r2SCAN meta-GGA run on gallium aluminum nitride (GaAl2N3) [Cmc21] finished: modulus of rigidity = 126 GPa, Young's modulus = 314 GPa
r2SCAN meta-GGA run on intermetallic Ti3GaAl2 [P4/mmm] finished: modulus of rigidity = 80 GPa, Young's modulus = 197 GPa
r2SCAN meta-GGA run on As2O8Sr3 [R-3m] finished: modulus of rigidity = 44 GPa, Young's modulus = 115 GPa
r2SCAN+rVV10 run on ordered Cd0.5Zn0.5Te0.25Se0.75 [C2] finished: modulus of rigidity = 20 GPa, Young's modulus = 54.2 GPa
r2SCAN meta-GGA run on magnesium ruthenium hydride (Mg2RuH6) [Fm-3m] finished: modulus of rigidity = 57 GPa, Young's modulus = 139 GPa
r2SCAN+rVV10 run on CoNaO8S2 [C2/m], spin polarization neglected finished: modulus of rigidity = 46.3 GPa, Young's modulus = 111 GPa
r2SCAN meta-GGA run on Mn2CoGe [Imm2] finished: modulus of rigidity = 44 GPa, Young's modulus = 117 GPa
r2SCAN meta-GGA run on scandium titanium germanide (ScTiGe) [I4/mmm], spin polarization neglected finished: modulus of rigidity = 54.3 GPa, Young's modulus = 138 GPa
r2SCAN meta-GGA run on intermetallic Fe2Zn3 [I4/mmm] finished: modulus of rigidity = 46 GPa, Young's modulus = 122 GPa
r2SCAN meta-GGA run on intermetallic Ti3NbAl2 [P-3m1] finished: modulus of rigidity = 68 GPa, Young's modulus = 174 GPa
DFT (PBEsol) run on Y3Ni3Ga8 [Cm] finished: modulus of rigidity = 51 GPa, Young's modulus = 130 GPa
r2SCAN meta-GGA run on magnesium manganese telluride (Mg3MnTe4) [P-4m2] finished: modulus of rigidity = 13 GPa, Young's modulus = 36 GPa
r2SCAN meta-GGA run on intermetallic Mn3Fe3Ga2 [P-4m2] finished: modulus of rigidity = 42 GPa, Young's modulus = 113 GPa
r2SCAN meta-GGA run on Cr3GeN [P-421m] finished: modulus of rigidity = 65 GPa, Young's modulus = 167 GPa
r2SCAN+rVV10 run on Nd5SbTe4 [I4/m] finished: modulus of rigidity = 27.8 GPa, Young's modulus = 73 GPa
DFT (PBEsol) run on Nb4AlC2 [P63/mmc] finished: modulus of rigidity = 110 GPa, Young's modulus = 280 GPa
r2SCAN meta-GGA run on famatinite Cu3SbS4 [I-42m] finished: modulus of rigidity = 30 GPa, Young's modulus = 80 GPa
r2SCAN meta-GGA run on intermetallic Ti2Zn2In [I4/mmm] finished: modulus of rigidity = 68 GPa, Young's modulus = 167 GPa
DFT (PBEsol) run on hafnium tantalum carbide (Hf2Ta2C3) [R-3m] finished: modulus of rigidity = 177 GPa, Young's modulus = 431 GPa
r2SCAN meta-GGA run on Ta5B6 [Cmmm] finished: modulus of rigidity = 228 GPa, Young's modulus = 548 GPa
r2SCAN meta-GGA run on ordered HgSn0.5Si0.5P2 [I-4] finished: modulus of rigidity = 37 GPa, Young's modulus = 96 GPa
r2SCAN meta-GGA run on erbium cobalt boride (ErCo2B2) [I4/mmm] finished: modulus of rigidity = 121 GPa, Young's modulus = 288 GPa
r2SCAN meta-GGA run on calcium gold nitride (Ca2AuN) [Cmcm] finished: modulus of rigidity = 34 GPa, Young's modulus = 86 GPa
r2SCAN meta-GGA run on intermetallic Mn2Pd7Sn3 [I4/mmm] finished: modulus of rigidity = 30 GPa, Young's modulus = 85 GPa
r2SCAN+rVV10 run on intermetallic MgRuSn4 [I4/mcm] finished: modulus of rigidity = 59.1 GPa, Young's modulus = 145 GPa
r2SCAN+rVV10 run on defect chalcopyrite Ga2MnSe4 finished: modulus of rigidity = 22 GPa, Young's modulus = 56 GPa
r2SCAN meta-GGA run on Ba2Cu2O3 [C2/m] finished: modulus of rigidity = 18 GPa, Young's modulus = 48 GPa
r2SCAN+U run on zinc manganese oxide (ZnMn11O16) [C222] finished: modulus of rigidity = 53 GPa, Young's modulus = 141 GPa
r2SCAN meta-GGA run on face-centered cubic Ir finished: modulus of rigidity = 240 GPa, Young's modulus = 594 GPa [measured: shear modulus = 209 GPa (fcc), Young's modulus = 530 GPa (fcc, approximate)]
r2SCAN+rVV10 run on RhSi [Pnma] finished: modulus of rigidity = 108 GPa, Young's modulus = 278 GPa
r2SCAN meta-GGA run on Ba2IP7 [P21/m] finished: modulus of rigidity = 17 GPa, Young's modulus = 42 GPa
r2SCAN+rVV10 run on alpha-BaZr(PO4)2 [C2/m] finished: modulus of rigidity = 37 GPa, Young's modulus = 93 GPa